Computed values

DFT (PBEsol) predicts that a (110)-oriented AlFeHfRh surface (space group F-43m, cubic) (8.6 Å thin film) has a magnetization M of 0.18 μ_B/atom. rVV10 predicts that a freestanding sheet of Co2NbTe3 (space group P2_1/m, monoclinic) (2-layer-thick film) has a magnetization M of 0.35 μ_B/atom. DFT (PBEsol) gives the (100) surface of USbSe (space group P4/nmm) (8.2 Å film) a magnetization M of 0.82 μ_B/atom. r2SCAN meta-GGA gives Al2Cu2FeIn2 (space group F222, orthorhombic) a magnetization M of 0.26 μ_B/atom.